{"formula": "hydroxylated (101) face of α-cristobalite SiO₂ with 4.9 OH nm⁻² present as single silanols", "case": "band of the symmetric C-H stretch of CH3 bonded to In (2 modes per cell) at the reacting site after the step O-H* + InMe3 → O-InMe2* + CH4, supercell cross-section 1.6 nm²", "xc": "rev-vdW-DF2", "remark": "such values missed their lab check in r2SCAN+rVV10; the product may have lower forms", "harmonic band position averaged over modes with intensities as weights [1/cm]": 2962}
{"formula": "amorphous Al₂O₃ with 7.2 OH/nm²", "case": "gain peak (mostly the antisymmetric deformation of CH3 bonded to Si) in the infrared difference spectrum (after less before, reacting groups only, field normal to the surface, 20 cm-1 line width) of the step O-H* + SiMe3(NMe2) → O-SiMe3* + HNMe2, supercell cross-section 1.1 nm²", "xc": "r²SCAN+rVV10", "remark": "such values missed their lab check in r2SCAN+rVV10; one small patch, and a learned potential made the glass; the product may have lower forms", "vibrational frequency in the harmonic approximation [1/cm]": 1448}
{"formula": "β-Si₃N₄(0001) with surface densities of 6.0 nm⁻² for NH₂ and 6.0 nm⁻² for NH", "case": "loss peak (mostly the bend of NH bonded to two Si) in the infrared difference spectrum (after less before, reacting groups only, field normal to the surface, 20 cm-1 line width) of the step N-H* + MoCl5 → N-MoCl4* + HCl, supercell cross-section 1.5 nm²", "xc": "r²SCAN+rVV10", "remark": "such values missed their lab check in r2SCAN+rVV10; the product may have lower forms", "vibrational frequency in the harmonic approximation [1/cm]": 1226}
{"formula": "bixbyite In₂O₃", "case": "(C_O + N_O) complex, charge +3, C1 symmetry, local vibrational mode: the 2nd highest of 7", "xc": "PBEsol at r²SCAN's lattice", "remark": "its lab check passed, but had no case like this", "vibrational frequency in the harmonic approximation [1/cm]": 1209}